Within GGA-PBE, the (110) surface of Pd$_3$Fe [#47] (4.5 Å film) is found to have a surface energy of 1.40 J/m2. The (110) surface of gallium(III) phosphide (9.6 Å film) was studied in LDA, where its surface energy equals 0.99 J/m2. In experiments on it, the surface energy is 1.9 J/m² (zinc-blende, (110) face). Within PET-OMat-S+D3(BJ) (machine-learned potential), the (11$\bar{2}$0) surface of AlInSe$_3$ [#161] (13.3 Å film) is found to have a surface energy of 0.52 J/m2. Within MACE-MPA-0 (machine-learned potential), the (110) surface of CoVSi [#216] (3.8 Å film) is found to have a surface energy of 2.00 J/m2. The (11$\bar{2}$0) surface of manganese(II) telluride [#194] (6.1 Å film) was studied in SevenNet-0 (machine-learned potential), where its surface energy equals 0.52 J/m2. The (100) surface of W2Mo3 [C2/m] (10.5 Å film) was studied in EAM (force field), where its surface energy equals 2.59 J/m2. Within SCAN, the (110) surface of zinc telluride (4.3 Å film) (remark: doubtful: it includes the strain energy of another functional's geometry) is found to have a surface energy of 0.27 J/m2. Measurements on the (110) surface of ZnTe (F-43m) find a surface energy of 0.56 J/m² ((110) face, fracture energy, fracture experiments). Within PET-MAD-S 1.6 (machine-learned potential), the (111) surface of fluorite cadmium(II) fluoride [#225] (9.5 Å film) is found to have a surface energy of 0.50 J/m2.